Calculated properties

HSE06 ΔSCF on r2SCAN+rVV10 geometries run on bare, unpassivated amorphous InGaZnO4, N atom (bonded to 2 C and Si, and to Zn of the surface; one of 2 alike) of intact adsorbed SiMe2(NMe2)2, coverage = 0.86/nm2 (remark: not checked against measurements; one small patch, and a learned potential made the glass) finished: N 1s BE shift referenced to N attached to 2 C and one Si in BDMADMS vapor = 2.24 eV
HISS run on 4H-SiC (P63mc), Pt interstitial defect, overall spin moment 0 μB when the defect charge is +2, 1 μB when it is +1 (remark: such values missed their lab check) finished: 0 K emission peak width (FWHM) for capture of a CBM electron by the +2 charge state = 0.30 eV
harmonic transition-state theory on RPBE//rev-vdW-DF2 run on reaction AlCpCl2* → AlCl2* + (Cp)* on Al-terminated Al3Ti(110) (remark: the saddle has no imaginary mode on a rigid slab) finished: decadic logarithm of the forward rate coefficient in s⁻¹ at 200 °C = 7.5, decadic logarithm of the forward rate coefficient in s⁻¹ at 300 °C = 8.5, decadic logarithm of the forward rate coefficient in s⁻¹ at 400 °C = 9.2, log10 k_b (s⁻¹ per site, unit coverages) at 300 °C = 7.8, base-10 logarithm of the reactive sticking coefficient at 300 °C = -1.8
RPBE on r2SCAN+rVV10 geometries run on one Na atom on free-standing pristine monolayer 1H-MoS2, at 4% biaxial tension (remark: not checked against measurements) finished: through-plane migration barrier across the sheet from the landing site = 5.74 eV
ωB97M-V//ωB97X-D3(BJ) run on cleavage of the SbH2–SH bond in gas-phase SbH2(SH) (remark: not checked against measurements) finished: 0 K bond dissociation energy = 2.48 eV
r2SCAN+SOC run on Ta3AlC2 (P63/mmc), cell and coordinates from the r²SCAN meta-GGA finished: ρ₀λ product along a (constant mean free path approximation) = 111 ×10⁻¹⁶ Ω m², ρ₀λ product along c (constant mean free path approximation) = 131 ×10⁻¹⁶ Ω m², resistivity-mean free path product ρλ in the constant-λ approximation (from the orientationally averaged conductivity) = 117 ×10⁻¹⁶ Ω m²
rev-vdW-DF2 run on a bilayer of α-In2Se3 (fourfold side down) on α-In2Se3 (fourfold side up) in AcBbA BcCaB stacking, under a vertical pressure of 8 GPa, sites lettered from the bottom, anions in capitals (remark: not checked against measurements; a layer's own planes slip at some shifts, so it may keep its form only by symmetry; the stacking is a saddle in r2SCAN+rVV10 once the layers' own planes may shear; sensitive to the choice of valence shells) finished: interlayer distance between facing atomic planes = 2.354 angstrom
ωB97M-V//ωB97X-D3(BJ) run on gas-phase dissociation Al(EtCp)Me⁻ (rearranged) → Al(EtCp) + CH3⁻ (remark: not checked against measurements) finished: ΔE_diss(0 K) = 2.01 eV
r2SCAN+rVV10//rev-vdW-DF2 run on HI adsorbed on Mo(321) (remark: the same calculation in rev-vdW-DF2 missed its lab check) finished: binding energy to the surface (negative if bound) = -1.07 eV
optB88-vdW//rev-vdW-DF2 run on Al(CH3)Cp adsorbed on Al-terminated Al3Ta(110) (remark: the same calculation in rev-vdW-DF2 missed its lab check) finished: energy of formation from Al(s), CH4(g) and H2(g) = 5.32 eV
PBEsol ΔSCF on r2SCAN geometries run on HfZrO4 (Pc), vacancy on the O sublattice neighboring a vacancy on the Zr sublattice, polar orthorhombic phase, Hf and Zr in alternate (001) planes, charge -2, on the O site with 2 Zr at 2.04 to 2.16 Å and 1 Hf at 2.13 Å, atom: Zr with 6 O at 2.00 to 2.26 Å, 2.4 Å from the defect (remark: such values missed their lab check, which had only other elements) finished: Zr 3d core-level shift relative to the perfect crystal = -0.21 eV
rev-vdW-DF2 with HSE06 band edges run on fluorite CaF2, Y dopant on a Ca site, chemical potentials referenced to the elemental phases (remark: not checked against measurements) finished: energy of defect formation with the Fermi level at the gap centre = -1.62 eV, favored charge state for the Fermi level at the gap center = 1 e